Crystal; Space group; Method; Result
PbSn7S8; R3; r²SCAN+rVV10; volume 26.5 Å³ per atom
Ni3Zn4Cd2Mg12O21; Cm; r²SCAN+U; formation energy -2.32 eV per atom